{"compound": "F1 O13 Ru4 Y4", "space_group": "Imm2, no. 44", "method": "r2SCAN meta-GGA", "formation energy [eV/atom]": -2.49}
{"compound": "ditantalum boride(101) surface", "space_group": "I4/mcm, no. 140", "method": "r2SCAN meta-GGA", "work function [eV]": 3.56}